RPBE//rev-vdW-DF2 gives N2 adsorbed on Rh(111) (remark: the same calculation in rev-vdW-DF2 missed its lab check) an adsorption energy (negative values indicate binding) of -0.21 eV and an E_f (vs. NH3(g), H2(g)) of 1.40 eV. r2SCAN+rVV10 gives WCl6 adsorbate on a fluorinated α-Al2O3(0001) slab, 15.3 bridging F atoms/nm² (coverage 0.73 per nm², intact) a net Bader charge of the adsorbate of 0.02 e and an adsorption-induced vacuum level shift of 0.02 eV.